First-principles data

RbCuHgF6 (Cccm) was studied in r²SCAN, where its formation energy per atom equals -2.0 eV per atom.

Within r²SCAN, K2BiTeO6 (Fm-3m) is found to have a formation energy per atom of -1.4 eV per atom.